DFT results

Within transition-state theory with Eckart tunneling on ωB97M-V//ωB97X-D3(BJ), the gas-phase silylation Mo((CH3)3CN)2Cl2 + Si2H6 → Mo((CH3)3CN)2(SiH3)Cl + SiH3Cl (remark: not checked against measurements) is found to have a log10 of the fraction of collisions leading to reaction at 100 °C (high-pressure limit) of -23.2, a log10 of the fraction of collisions leading to reaction at 200 °C (high-pressure limit) of -19.7, a log10 of the fraction of collisions leading to reaction at 300 °C (high-pressure limit) of -17.4 and a log10 of the fraction of collisions leading to reaction at 400 °C (high-pressure limit) of -15.7.

2H-MoTe2 (P63/mmc) with As on 1% of the Te sites (2.6×10²⁰ cm⁻³) (bulk layered crystal, periodic array of neutral dopants, at the undoped r2SCAN+rVV10 lattice, site symmetry 3m) was studied in r²SCAN+rVV10 (remark: not checked against measurements; the moment in the relaxation may come from a coarse k-mesh), where its spin magnetic moment per dopant atom equals 0.33 μB.

Within r²SCAN+rVV10, the reaction N-Ta(NH2)(NMe2)3* + NH3 → N-Ta(NH2)2(NMe2)2* + HNMe2 (co-reactant's ligand exchange; following N-H* + Ta(NMe2)5 → N-Ta(NMe2)4* + HNMe2 and then N-Ta(NMe2)4* + NH3 → N-Ta(NH2)(NMe2)3* + HNMe2; the grafted Ta is bonded to one NH of the surface) on (0001) surface of β-Si3N4 covered with NH2 (6.0 nm⁻²) and NH (6.0 nm⁻²) (in-plane supercell area of 1.50 nm²) is found to have a position of the slab's highest filled level on the vacuum scale following the reaction and release of any volatile product of -4.47 eV, a vacuum-aligned lowest empty level of the slab after reaction and purge of any gaseous product of -1.02 eV and a change in outward dipole moment per cell from the pre-reaction to the post-reaction surface (any gaseous product removed) of -0.12 e Å.

A free-standing (110) slab, 0.78 nm thick, of TaN [Fm-3m] (number of atomic layers: 5, T: 300 K, transport axis: [1-10]) was studied in PBEsol on rescaled r²SCAN geometries (remark: not checked against measurements), where its G_ball/W (ΔE_F = -0.2 eV) equals 7.99 G₀/nm, its G_ball/W (ΔE_F = -0.1 eV) equals 7.79 G₀/nm, its G_ball/W (ΔE_F = +0.1 eV) equals 7.95 G₀/nm and its G_ball/W (ΔE_F = +0.2 eV) equals 8.01 G₀/nm.

S transport along the (11-24)/[1-100] symmetric tilt grain boundary in hexagonal close-packed Ru was studied in RPBE (remark: the same calculation in r2SCAN missed its lab check), where its excess energy of S on a substitutional site over the most favorable S configuration there equals 0.07 eV, its relative energy of the substitutional S–vacancy pair on Ru sites, referenced to the most stable S state there equals 1.07 eV and its interstitial or interstitialcy S defect energy, with the most stable S state there as zero equals 0.00 eV.

An ordered monolayer of the phosphonic acid C2H7O3P (R-PO(OH)2 → RPO3H* + H*, R = ethyl, H* on a surface anion) on uncoated wurtzite-phase ZnO (10-10) (2.98 × 10¹⁴ molecules/cm², 1 per cell) was studied in BEEF-vdW on rev-vdW-DF2 geometries (remark: this kind of calculation missed its lab check; such changes were mostly too negative), where its vacuum level shift ΔE_vac on coating, excluding band bending equals -0.47 eV.

Within DFT (LDA), the Ba5Zr4O13 member of the Ruddlesden-Popper homologous series (C2/c, zero stress, ideal RP cell axes, a ≤ b) (remark: this method missed its lab check; its symmetry isn't settled) is found to have a lattice parameter a of 4.150 Å, a cell parameter along the b axis of 4.150 Å, a lattice parameter c of 38.015 Å and a volume per formula unit of 327.35 Å³.

A Cl atom (in C2H6ClSi; bonded to Si, and to Zr of the surface) of reacted SiMe2Cl2 (split into C2H6ClSi (on O and Zr) and Cl (on Zr)) on pristine (-111) facet of m-ZrO2 (coverage 0.75 × 10¹⁴ cm⁻²) was studied in HSE06 ΔSCF on r²SCAN+rVV10 geometries (remark: its lab check passed, but had no case like this; other products may be lower), where its BE(Cl 2p3/2) relative to E_vac of the surface prior to adsorption (single-line experimental calibration) equals 205.06 eV.

Within r²SCAN ΔSCF, an In atom (with a share of the trapped electrons; neighbours O at 2.13, 2.18, 2.22, 2.25 and 2.62 Å; nearest metal Zn at 2.74 Å; 1.96 Å from the defect) at an O vacancy (charge 0; the missing O was bonded to 3 In and 1 Zn; nearest metals Zn at 1.6 Å, In at 2.0 Å, In at 2.0 Å, In at 2.9 Å and In at 3.1 Å) in a-In-Zn-O (cation ratio In:Zn = 1:1) (remark: not checked against measurements; a learned potential made the glass) is found to have an In 3d chemical shift in binding energy, referenced to the average of all In sites in the defect-free film of -0.13 eV.

the aqueous cleavage of the Ge-O bond of Ge(GeH3)3-OGeH3 (a cluster model of germanium's native oxide) by HF2⁻ (3 further explicit waters, etchant at 1 mol/L, associative path) was studied in ωB97M-V/SMD//B3LYP-D4 (remark: this method missed its lab check), where its free energy of activation ΔG_act (25 °C, max. rise from reactants or any prior minimum) equals 57.0 kJ/mol, its base-10 logarithm of the per-bond Eyring rate in s⁻¹ at 25 °C and an etchant concentration of 1 mol L⁻¹ equals 2.8 and its base-10 logarithm of the second-order rate constant per bond in L/(mol·s) from the Eyring equation at 25 °C and infinite dilution equals 2.8.

Within DFT (r2SCAN), an O atom (bonded to 1 In and 2 Ga; 3.55 Å from the defect) at interstitial H (charge -1; as H on metal; nearest metals Ga at 1.5 Å, In at 2.7 Å, Ga at 2.8 Å, Ga at 3.5 Å and Ga at 3.6 Å) in amorphous In-Ga oxide (In:Ga = 1:2) (remark: such values missed their lab check; a learned potential made the glass; usually not the lowest form at this charge; includes a lasting rearrangement of the glass) is found to have an electric quadrupole coupling constant C_Q of the O-17 nucleus of 5.05 MHz and a η (EFG) of 0.27.

An O atom (bonded to 1 In and 3 Zn at 1.94 to 2.18 Å) in a-In-Zn-O (cation ratio In:Zn = 1:2) (quenched, defect-free, sample ID 6) was studied in HSE06 on r²SCAN geometries (remark: such values missed their lab check; a learned potential made the glass), where its electric quadrupole coupling constant C_Q of the O-17 nucleus equals 2.84 MHz.

Within r²SCAN+rVV10, CH4 on the clean TiO2-terminated tetragonal SrTiO3(001) surface (molecular adsorbate, areal density 0.83 nm⁻²) (remark: the real surface's reconstruction is left out) is found to have a shortest C-Ti bond length between adsorbate and surface of 2.84 Å and a largest change in C-H bond length on adsorption of 0.006 Å.

Within rev-vdW-DF2, the band of the O-H stretch of hydrogen-bonded OH bonded to Si (one mode per cell) at the reacting site after the step In-O-H* + HfCl4 → In-O-HfCl3* + HCl (earlier: InMe3 binds at O-H and loses Me as CH4, then H2O replaces the grafted group's Me with OH, releasing CH4 (twice)) on (101) surface of α-cristobalite SiO2 with 4.9 Q³ silanols/nm² (in-plane cell area of 1.6 nm²) (remark: such values missed their lab check in r2SCAN+rVV10; the product may have lower forms) is found to have a harmonic wavenumber of 3125 1/cm.

the formation of acac* and Si(CH3)2* from Si(CH3)2(OC(CH3)(CHC(CH3)(O)))* on the (111) surface of platinum (acac: acetylacetonate) was studied in rev-vdW-DF2 (remark: this method missed its lab check), where its activation energy from the adsorbed reactant equals 0.72 eV.

Within DFT (r2SCAN), Na_Hf in ferroelectric orthorhombic HfO2 is found to have a Bader charge on Na for defect charge state q = +1 of 0.87 e.